compound & space group & functional & result \\
\hline
Cu2GeInLa & P4/nmm & r2SCAN & ε_2^inter(3 eV) 13; ε_2^inter(5 eV) 7.8 \\
Ca5Ni9P7 & P-6 & r2SCAN & ε_2^inter(3 eV) 9.9; ε_2^inter(5 eV) 6.8 \\
MoNb2Ru & P4/mmm & r2SCAN & ε_2^inter(0.5 eV) 57; ε_2^inter(0.75 eV) 44; ε_2^inter(1 eV) 32; ε_2^inter(1.25 eV) 33; ε_2^inter(1.5 eV) 61; ε_2^inter(2 eV) 40 \\
LuNaO8Pd6 & Pm-3 & r2SCAN & ε_2^inter(0.5 eV) 14; ε_2^inter(0.75 eV) 6.9; ε_2^inter(1 eV) 6.9; ε_2^inter(1.25 eV) 13; ε_2^inter(1.5 eV) 11; ε_2^inter(2 eV) 12 \\
YScGa4 & Immm & r2SCAN & ε_2^inter(3 eV) 15; ε_2^inter(5 eV) 9.7 \\
As3SiZn2 & Imm2 & r2SCAN & ε_2^inter(0.5 eV) 7.5; ε_2^inter(0.75 eV) 7.1; ε_2^inter(1 eV) 7.8; ε_2^inter(1.25 eV) 4.6; ε_2^inter(1.5 eV) 2.7; ε_2^inter(2 eV) 2.0 \\
Al2Pd9Ti & P4/mmm & r2SCAN & ε_2^inter(0.5 eV) 55; ε_2^inter(0.75 eV) 49; ε_2^inter(1 eV) 29; ε_2^inter(1.25 eV) 37; ε_2^inter(1.5 eV) 38; ε_2^inter(2 eV) 41 \\
S5Sr4Y & I4/m & r2SCAN+rVV10 & ε_2^inter(0.5 eV) 2.3; ε_2^inter(0.75 eV) 1.5; ε_2^inter(1 eV) 0.79; ε_2^inter(1.25 eV) 0.54; ε_2^inter(1.5 eV) 0.35; ε_2^inter(2 eV) 0.17 \\
Al5HfRh2 & I4/mmm & r2SCAN & ε_2^inter(0.5 eV) 32; ε_2^inter(0.75 eV) 19; ε_2^inter(1 eV) 24; ε_2^inter(1.25 eV) 29; ε_2^inter(1.5 eV) 29; ε_2^inter(2 eV) 22 \\
GeNi3Zr2 & P6_3/mmc & r2SCAN & ε_2^inter(3 eV) 16; ε_2^inter(5 eV) 9.1 \\
AgLa2Ni2 & P4/mbm & r2SCAN & ε_2^inter(0.5 eV) 85; ε_2^inter(0.75 eV) 53; ε_2^inter(1 eV) 42; ε_2^inter(1.25 eV) 28; ε_2^inter(1.5 eV) 26; ε_2^inter(2 eV) 20 \\
Ag5Au2In & Pbam & r2SCAN & ε_2^inter(0.5 eV) 107; ε_2^inter(0.75 eV) 45; ε_2^inter(1 eV) 20; ε_2^inter(1.25 eV) 10; ε_2^inter(1.5 eV) 5.8; ε_2^inter(2 eV) 7.8 \\
Ru2VZr & Fm-3m & r2SCAN & ε_2^inter(0.5 eV) 53; ε_2^inter(0.75 eV) 46; ε_2^inter(1 eV) 37; ε_2^inter(1.25 eV) 34; ε_2^inter(1.5 eV) 32; ε_2^inter(2 eV) 36 \\
AlC2SSc4 & P-6m2 & r2SCAN & ε_2^inter(3 eV) 8.8; ε_2^inter(5 eV) 7.3 \\
TiAu4Zn5 & P4/mmm & r2SCAN & ε_2^inter(3 eV) 11; ε_2^inter(5 eV) 5.5 \\
La4PdGe2 & I-42d & r2SCAN & ε_2^inter(0.5 eV) 33; ε_2^inter(0.75 eV) 23; ε_2^inter(1 eV) 23; ε_2^inter(1.25 eV) 24; ε_2^inter(1.5 eV) 22; ε_2^inter(2 eV) 20 \\
La3MgNi8 & R3m & r2SCAN & ε_2^inter(0.5 eV) 83; ε_2^inter(0.75 eV) 61; ε_2^inter(1 eV) 50; ε_2^inter(1.25 eV) 44; ε_2^inter(1.5 eV) 28; ε_2^inter(2 eV) 23 \\
MgS3Sc2 & P-3m1 & r2SCAN & ε_2^inter(3 eV) 0.84; ε_2^inter(5 eV) 6.3 \\
NiAs-type RhTe & - & r2SCAN & ε_2^inter(3 eV) 7.1; ε_2^inter(5 eV) 9.4 \\
HfNbSi2 & Pmc2_1 & r2SCAN & ε_2^inter(3 eV) 14; ε_2^inter(5 eV) 12 \\
NNiSiSr & P4/nmm & r2SCAN & ε_2^inter(3 eV) 6.1; ε_2^inter(5 eV) 4.3 \\
Sr7Sb3N2 & I4/mmm & r2SCAN+rVV10 & ε_2^inter(0.5 eV) 13; ε_2^inter(0.75 eV) 6.4; ε_2^inter(1 eV) 2.0; ε_2^inter(1.25 eV) 1.3; ε_2^inter(1.5 eV) 0.36; ε_2^inter(2 eV) 0.74 \\
CaPtN & P42/mmc & r2SCAN & ε_2^inter(0.5 eV) 33; ε_2^inter(0.75 eV) 20; ε_2^inter(1 eV) 8.6; ε_2^inter(1.25 eV) 4.5; ε_2^inter(1.5 eV) 3.3; ε_2^inter(2 eV) 3.7 \\
Sr2CaInN & P4/mmm & r2SCAN+rVV10 & ε_2^inter(3 eV) 8.6; ε_2^inter(5 eV) 5.0 \\
ScHf3Cu2 & P4mm & r2SCAN & ε_2^inter(0.5 eV) 50; ε_2^inter(0.75 eV) 37; ε_2^inter(1 eV) 38; ε_2^inter(1.25 eV) 35; ε_2^inter(1.5 eV) 26; ε_2^inter(2 eV) 19 \\
Ag3Ca5 & P6_3/mcm & r2SCAN & ε_2^inter(0.5 eV) 77; ε_2^inter(0.75 eV) 47; ε_2^inter(1 eV) 39; ε_2^inter(1.25 eV) 26; ε_2^inter(1.5 eV) 14; ε_2^inter(2 eV) 5.4 \\
Au2Cu3 & Immm & r2SCAN & ε_2^inter(3 eV) 6.5; ε_2^inter(5 eV) 4.8 \\
C4CuZr6 & Cmcm & r2SCAN & ε_2^inter(3 eV) 12; ε_2^inter(5 eV) 9.2 \\
Ga2InLa & P4/mmm & r2SCAN & ε_2^inter(0.5 eV) 61; ε_2^inter(0.75 eV) 31; ε_2^inter(1 eV) 49; ε_2^inter(1.25 eV) 40; ε_2^inter(1.5 eV) 38; ε_2^inter(2 eV) 23 \\
Al2NbNi9 & P4/mmm & r2SCAN & ε_2^inter(3 eV) 16; ε_2^inter(5 eV) 7.2 \\
GaLa4PS2 & P2/m & r2SCAN+rVV10 & ε_2^inter(3 eV) 6.0; ε_2^inter(5 eV) 6.1 \\
La2Au4SnSb & P-3m1 & r2SCAN & ε_2^inter(0.5 eV) 72; ε_2^inter(0.75 eV) 53; ε_2^inter(1 eV) 30; ε_2^inter(1.25 eV) 21; ε_2^inter(1.5 eV) 19; ε_2^inter(2 eV) 17 \\